Calculated properties

Within HSE06 with spin–orbit coupling, Mg6Bi2PN (Fm-3m) is found to have a undoped carriers of each sign (300 K) of 2.1e+13 per cm³, a undoped carriers of each sign (600 K) of 4.1e+16 per cm³ and a undoped carriers of each sign (900 K) of 7.6e+17 per cm³.